Crystal	Method	Minimum Rh–Rh separation [angstrom]
Σ33 (714)[11-2] symmetric tilt grain boundary in fcc Rh	r2SCAN	2.34